{"compound": "gas-phase dissociation Sc(OEt)3⁺ → Sc(OEt)2⁺ + OEt", "method": "ωB97M-V//ωB97X-D3(BJ)", "remark": "not checked against measurements; a structure keeps a stray imaginary mode", "dissociation energy at 0 K [eV]": 1.71}